Formula & Case & Theory & Remark & Result \\
\hline
α-cristobalite SiO2(101) terminated by 4.9 non-geminal single silanol groups per nm² & reaction Hf-O-H* + SiCl4 → Hf-O-SiCl3* + HCl (next cycle's ligand exchange; following O-H* + HfCl4 → O-HfCl3* + HCl and then O-HfCl3* + H2O → O-HfCl2(OH)* + HCl and then O-HfCl2(OH)* + H2O → O-HfCl(OH)2* + HCl and then O-HfCl(OH)2* + H2O → O-Hf(OH)3* + HCl; the grafted Hf is bonded to one O and one OH of the surface), surface supercell of 1.63 nm² & transition-state theory on ωB97M-V//r2SCAN+rVV10 & r2SCAN+rVV10 missed its lab check on barriers & log10 of the rate constant of crossing the barrier in s⁻¹ (from an intermediate, 300 °C) 3.0; log10 of the rate constant of crossing the barrier in s⁻¹ (from an intermediate, 400 °C) 4.4 \\
Cl-covered Si(001)-2×1 & reaction P(SiH3)3(g) + Cl* → P(SiH3)2* + SiH3Cl(g) (exchange with a surface group; the two bonds swap partners) at a surface Ge atom next to Si, 2.36 nm² cell & transition-state theory on ωB97M-V//r2SCAN+rVV10 with a CCSD(T) cluster correction & not checked against measurements & log10 of the rate constant of crossing the barrier in s⁻¹ (from the adsorbed state, 800 °C) 5.2; log10 of the rate constant of crossing the barrier in s⁻¹ (from the adsorbed state, 1000 °C) 5.9 \\
H/Si(110) surface, H-covered everywhere but the reaction site & reaction Si3H8(g) → Si2H5* + SiH3* (dissociative adsorption) at two top atoms that surface each other across a trough (bare Si and bare Si), surface supercell of 1.25 nm² & transition-state theory on rev-vdW-DF2//r2SCAN+rVV10 & r2SCAN+rVV10 missed its lab check on barriers & log10 of the rate constant of crossing the barrier in s⁻¹ (from the adsorbed state, 400 °C) 9.5; log10 of the rate constant of crossing the barrier in s⁻¹ (from the adsorbed state, 600 °C) 10.3; log10 of the rate constant of crossing the barrier in s⁻¹ (from the adsorbed state, 800 °C) 10.8; log10 of the rate constant of crossing the barrier in s⁻¹ (from the adsorbed state, 1000 °C) 11.2 \\
W(110) at a terrace loading of 5.3 Cl/nm² & etch step *WCl3 + *Cl → WCl4(g) (the W is an adatom, and takes Cl from the terrace), cell area 1.13 nm² & transition-state theory on rev-vdW-DF2//r2SCAN+rVV10 & not checked against measurements; the products lie above the transition state & log10 of the rate constant of crossing the barrier in s⁻¹ (from the start of the path, 25 °C) 1.9; log10 of the rate constant of crossing the barrier in s⁻¹ (from the start of the path, 250 °C) 6.4; log10 of the rate constant of crossing the barrier in s⁻¹ (from the start of the path, 600 °C) 8.9 \\
β-phase Si3N4(0001) with surface group densities of 6.0 nm⁻² (NH2) and 6.0 nm⁻² (NH) & reaction N-H* + SiI4 → N-SiI3* + HI (first ligand exchange), surface supercell of 1.50 nm² & transition-state theory on HSE06-D3(BJ)//r2SCAN+rVV10 & r2SCAN+rVV10 missed its lab check on barriers; a lower path may exist & log10 of the rate constant of crossing the barrier in s⁻¹ (from the adsorbed state, 300 °C) 4.0; log10 of the rate constant of crossing the barrier in s⁻¹ (from the adsorbed state, 400 °C) 5.1 \\